Simulation summary

Crystal, Symmetry, System, Theory, Remark, Result
the gas-phase protolysis Si(OCH3)2(OH)2 + H2O → Si(OCH3)(OH)3 + CH3OH, -, -, r2SCAN-D4//ωB97X-D3(BJ), -, enthalpy change of the reaction at 298 K 2.5 kJ mol⁻¹
"Ge(110), with one H on each top Ge atom", -, "etch step Cl2(g) → Cl (on a further Ge) + Cl (on the site's own Ge), with the surface's Ge-Ge and Ge-Ge parted, and Ge-H formed (the first reaction of Cl2 near the Ge-Ge chain bond of (*Ge)(*GeH)2GeH), 1.36 nm² cell", r2SCAN+rVV10, -, TS bond distance of the Cl–Cl bond cleaved in the reaction 2.37 Å; lower bound on the wavenumber of the unstable (imaginary) mode at the TS 271 cm⁻¹
initially clean Pd(111) after adsorption of 11.4 Cl atoms per nm², -, "removal of one surface atom as PdCl2(g), 0.79 nm² slab cell", RPBE//r2SCAN+rVV10, "not checked against measurements; a rebuilt layer, which a real surface needn't reach; an upper bound; its electronic state is in doubt; r2SCAN+rVV10's magnetism here may be an artefact", "lowest removal energy found among the sites, with any ligands supplied by the surface 1.45 eV"
the gas-phase dissociation InMe3(SMe2) → InMe3 + Me2S, -, -, CCSD(T)//ωB97X-D3(BJ), not checked against measurements, ΔE_diss(0 K) 0.57 eV
GeSe₂ glass, -, "one HCl molecule, at one cell's bottleneck, in a ring of 10 Ge and 10 Se atoms, centred 2.49 Å from the nearest atom of the undisturbed glass, closest contact H to Se 2.03 Å", r2SCAN on r2SCAN+rVV10 geometries, not checked against measurements; a learned potential made the glass, "activation energy of permeability (peak of the lowest-barrier path across the glass, gas-phase reference) 0.50 eV; activation energy for diffusion, from the most stable site to the top of the easiest path through the glass 0.72 eV"
step in which adsorbed CHCHCHCC and adsorbed O react to give adsorbed CCHCHCC and adsorbed OH on Ir(100), -, -, harmonic transition-state theory on optB88-vdW//rev-vdW-DF2, the same calculation in rev-vdW-DF2 missed its lab check on barriers; a lower minimum lies just before the saddle, base-10 logarithm of the per-site forward rate constant in s⁻¹ at 200 °C and unit coverages 7.9; base-10 logarithm of the per-site forward rate constant in s⁻¹ at 300 °C and unit coverages 8.7; base-10 logarithm of the per-site forward rate constant in s⁻¹ at 400 °C and unit coverages 9.4
Mo(CO)₆ on a GaN(0001) slab with NH₂ on three out of four top Ga atoms and NH₃ on the others, -, "not dissociated, surface concentration 0.95E14 cm-2", ωB97M-V//r2SCAN+rVV10, not checked against measurements; the slab has an unscreened polarization field, "energy of adsorption, negative when adsorption is favorable -0.50 eV"
α-quartz silicon dioxide, P3₂21, "magnesium-tin pair (Mg_Si–Sn_Si), lowest-energy structure taken separately for each charge", HSE06, the supercell may bias an open shell's anisotropy; not checked against measurements, "shift of the defect formation energy on -1.5% hydrostatic volume change, q = -1, Fermi level pinned at the valence band maximum 54 meV; shift of the defect formation energy on +1.5% hydrostatic volume change, q = -1, Fermi level pinned at the valence band maximum -50 meV; change in defect formation energy at -2% biaxial strain in the (001) plane for charge state -1, with the Fermi level at the VBM 229 meV; change in defect formation energy at +2% biaxial strain in the (001) plane for charge state -1, with the Fermi level at the VBM -226 meV; formation enthalpy change of the defect in charge state -1 with uniaxial loading along [100] to -1% strain, preferred orientation, Fermi energy at the valence-band edge 31 meV; formation enthalpy change of the defect in charge state -1 with uniaxial loading along [100] to +1% strain, preferred orientation, Fermi energy at the valence-band edge -95 meV"
product complex of the gas-phase ligand exchange Ti(CH3CH(CH3)O)4 + SiH2Cl2 → Ti(CH3CH(CH3)O)3Cl + SiH2ClOCH(CH3)2, -, singlet spin state, ωB97M-V//ωB97X-D3(BJ), not checked against measurements, "H(298 K) − ΣH(free reactants, 298 K) -92.7 kJ mol⁻¹"
"clean (010)-oriented NiSi surface (Pnma convention, b shorter than a and c)", -, "Co atom (bonded to 4 C and Co) of intact adsorbed dicobalt hexacarbonyl tert-butylacetylene, adsorbed at an areal density of 0.44/nm²", r2SCAN+rVV10, "the thin slab distorts; the surface is metastable, as it has a lower form; partly dissociated, with a bond stretched by over 18%; a bond of the surface opens", Co-C bond length (min) 1.74 Å; longest Co–C bond length 2.03 Å; bond distance R(Co–Co) 2.61 Å; vertical distance above the highest heavy atom of the adsorbate-free surface 2.5 Å
"Si(111), with one OH on each top Si atom", -, "recoil ejection of Si from the surface, kick along the outward normal to the Si atom, which has 4 Si-Si bonds to the surface and lies 2.92 Å below the highest atom, 1.15 nm² cell at 0 K", r2SCAN molecular dynamics, not checked against measurements, estimated outward translational energy of the desorbed Si atom after a recoil of 13.62 eV 0.52 eV; estimated outward translational energy of the desorbed Si atom after a recoil of 16.14 eV 4.37 eV
4H-carborundum, -, "silicon on the carbon site paired with vanadium substituting for silicon, 4H polytype, charge 0, spin 1/2, on the quasi-cubic site of C and the quasi-cubic site of Si, about C1 symmetry, nucleus: V with 4 C at 1.90 to 2.40 Å and 2 Si at 2.28 to 2.61 Å, part of the defect and with the most spin", r2SCAN on HSE06 geometries, "transition-metal guests' couplings missed their lab check; the orbital term is left out, and may be large", isotropic ⁵¹V hyperfine coupling constant -1.35 MHz; b(⁵¹V) (A∥ = a + 2b) -71.6 MHz